Simulation summary

Q: What does r2SCAN meta-GGA give for the (010) surface plane of Ba₂Nb₂O₇ [Cmc2₁] (O termination above BaO)?
A: The E_surf is 0.34 J m⁻².

Q: What does r2SCAN with HSE06 band edges give for yttrium-site magnesium in Ba₂Y₂O₅ [C2/m]?
A: The (0/-) acceptor level above the valence band is 1.00 eV and the (0/-) acceptor level below the conduction band is 3.35 eV.

Task: estimate the r2SCAN with HSE06 band edges result for Ni on Ge's site in Ca4GeN4 [P21/c] (remark: further charges may be stable).
Answer: (-/2-) double acceptor level above the valence band 2.43 eV and (-/2-) double acceptor level below the conduction band 0.03 eV

Q: What does r2SCAN+rVV10 give for the (011̄2) surface plane of La₈IrSe₄S₃ [R3̄m] (La₄IrSe₂S termination above La₄Se₂S₂)?
A: The WF is 2.77 eV.